Calculated properties

Crystal & System & Method & Remark & ⁶⁷Zn C_Q [MHz] & EFG asymmetry parameter η \\
\hline
amorphous indium zinc oxide with an atomic In:Zn ratio of 1:5 & Zn atom (bonded to 4 O at 1.88 to 2.11 Å), defect-free, quenched sample 3 & r2SCAN & such values missed their lab check; a learned potential made the glass & -25.7 & 0.34 \\